## clean Cu(111), reaction RuO4 → RuO3* + O* at a full inhibitor layer of pivalic acid (bound by tBuCOOH → C5H9O2* + ½ H2; 3.4 per nm²), less one molecule per cell,, 1.48 nm² cell
rev-vdW-DF2//r2SCAN+rVV10 results
remark: not checked against measurements; the inhibitors move aside, over an unknown barrier
transition-state energy referenced to the reactants at infinite separation: -2.17 eV
activation barrier from the adsorbed state: 0.87 eV
ΔE_TS = E_TS(with inhibitor) − E_TS(without inhibitor), best site on each surface: -0.37 eV
ΔE, separated reactants → adsorbed products: -2.33 eV

## amorphous Si2N2O, reaction Si-O + NH3 → Si-NH2 + H-O of one molecule with one Si-O bond, at one 1.61 Å bond picked as typical, with the attacked Si bonded to 1 O and 3 N, and the leaving O to 2 Si at an angle of 163° to the bond
r2SCAN on r2SCAN+rVV10 geometries results
remark: barely checked against measurements; a learned potential made the glass; probably about 0.2 eV too low, to judge by coupled cluster on molecules; the highest of 2 saddles; a higher saddle may lie on the way
transition state energy E_TS (referenced to the free gas and pristine glass): 3.27 eV

## a-SiO2 (4.1 OH/nm²), reaction O-H* + AlMe2(OiPr) → O-AlMe(OiPr)* + CH4 (AlMe2(OiPr) = isopropoxodimethylaluminium) at a full inhibitor layer of (dimethylamino)trimethylsilane (bound by SiMe3(NMe2) + H* → SiC3H9* + C2H7N; 2.8 per nm²), less one molecule per cell,, 1.45 nm² cell
ωB97M-V//r2SCAN+rVV10 results
remark: not checked against measurements; an unconfirmed saddle; one patch of a glass that a learned potential made; the slab has a lower form
transition-state energy referenced to the reactants at infinite separation: -0.37 eV
activation barrier from the adsorbed state: 0.78 eV
ΔE_TS = E_TS(with inhibitor) − E_TS(without inhibitor), best site on each surface: 0.57 eV

## non-crystalline Si3N4 with 4.3 surface NH2 and 4.3 surface NH per square nanometer, reaction N-H* + HfCl4 → N-HfCl3* + HCl at a full inhibitor layer of HCOOH (bound by HCOOH + NH2* → CHO2* + NH3; 4.3 per nm²), less one molecule per cell,, 1.16 nm² cell
HSE06-D3(BJ)//r2SCAN+rVV10 results
remark: not checked against measurements; its edge-sharing tetrahedra may be unusually reactive; one patch of a glass that a learned potential made; the slab has a lower form
transition-state energy referenced to the reactants at infinite separation: -0.05 eV
activation barrier from the adsorbed state: 1.49 eV
ΔE_TS = E_TS(with inhibitor) − E_TS(without inhibitor), best site on each surface: 1.45 eV
ΔE, separated reactants → adsorbed products: -0.27 eV
reaction energy from the separated reactants to the separated products: 0.23 eV

## bare Ru(0001), reaction HfCp(NMe2)3 → C11H22HfN3* + H* (by C-H scission; HfCp(NMe2)3 = (cyclopentadienyl)tris(dimethylamido)hafnium) at a full inhibitor layer of trimethoxy(propyl)silane (bound by Si(nPr)(OMe)3 → SiC6H15O3* + ½ H2; 1.9 per nm²), 1.57 nm² cell
optB88-vdW//r2SCAN+rVV10 results
remark: not checked against measurements; an unconfirmed saddle; the inhibitors move aside, over an unknown barrier
transition-state energy referenced to the reactants at infinite separation: 0.92 eV
activation barrier from the adsorbed state: 1.90 eV
ΔE_TS = E_TS(with inhibitor) − E_TS(without inhibitor), best site on each surface: 3.10 eV

## clean W(110), reaction WCl5 → WCl5* (between the inhibitors) at a full inhibitor layer of bis(dimethylamino)dimethylsilane (bound by SiMe2(NMe2)2 → SiC4H12N* + C2H6N*; 1.3 per nm²), 1.48 nm² cell
r2SCAN+rVV10 results
remark: not checked against measurements; the top may be a constrained point on the way into the layer
transition-state energy referenced to the reactants at infinite separation: -1.45 eV

## a-Al2O3 (7.2 OH/nm²), reaction [C6H5N]H* + Mo(NMe2)4 → [C6H5N]Mo(NMe2)3* + HNMe2 (Mo(NMe2)4 = tetrakis(dimethylamido)molybdenum) at a full inhibitor layer of aniline (bound by aniline + OH* → C6H6N* + H2O; 4.5 per nm²), 1.11 nm² cell
optB88-vdW//r2SCAN+rVV10 results
remark: not checked against measurements; from a constrained structure, not a true saddle; one patch of a glass that a learned potential made; the slab has a lower form
transition-state energy referenced to the reactants at infinite separation: 5.25 eV
activation barrier from the adsorbed state: 6.12 eV

## bare TiN(100) surface, reaction [C2F3O2]* + MoO2Cl2 → Cl* + [C2F3O2]MoO2Cl* at a full inhibitor layer of CF3COOH (bound by CF3COOH → C2O2F3* + ½ H2; 5.6 per nm²), less one molecule per cell,, 1.78 nm² cell
r2SCAN+rVV10 results
remark: not checked against measurements; an unconfirmed saddle
transition-state energy referenced to the reactants at infinite separation: 1.19 eV
activation barrier from the adsorbed state: 3.28 eV